DFT results

At the a collision-limit estimate on PBE0-D3(BJ) level, the gas-phase reaction Cr(CO)5(PF3) → Cr(CO)5 + PF3 (remark: not checked against measurements) shows a log10 of an upper bound on the high-pressure rate constant in s⁻¹ (200 °C) of -0.8, a log10 of an upper bound on the high-pressure rate constant in s⁻¹ (300 °C) of 2.6 and a log10 of an upper bound on the high-pressure rate constant in s⁻¹ (400 °C) of 4.9. At the a collision-limit estimate on r2SCAN-D4//PBE0-D3(BJ) level, the gas-phase reaction La(mmp)3 → La(mmp)2 + mmp (mmp: 1-methoxy-2-methyl-2-propoxo) (remark: not checked against measurements; the functionals disagree widely) shows a log10 of an upper bound on the high-pressure rate constant in s⁻¹ (200 °C) of -33.2, a log10 of an upper bound on the high-pressure rate constant in s⁻¹ (300 °C) of -23.7 and a log10 of an upper bound on the high-pressure rate constant in s⁻¹ (400 °C) of -17.1. According to a collision-limit estimate on ωB97M-V//PBE0-D3(BJ), the gas-phase reaction [Ga(NEtMe)]2 → 2 Ga(NEtMe) (remark: not checked against measurements) has a log10 of an upper bound on the high-pressure rate constant in s⁻¹ (200 °C) of 10.0, a log10 of an upper bound on the high-pressure rate constant in s⁻¹ (300 °C) of 11.7 and a log10 of an upper bound on the high-pressure rate constant in s⁻¹ (400 °C) of 12.8. At the a collision-limit estimate on r2SCAN-D4//PBE0-D3(BJ) level, the gas-phase reaction TiCpCl3 → TiCl3 + Cp (remark: not checked against measurements) shows a log10 of an upper bound on the high-pressure rate constant in s⁻¹ (200 °C) of -13.5, a log10 of an upper bound on the high-pressure rate constant in s⁻¹ (300 °C) of -7.6 and a log10 of an upper bound on the high-pressure rate constant in s⁻¹ (400 °C) of -3.4.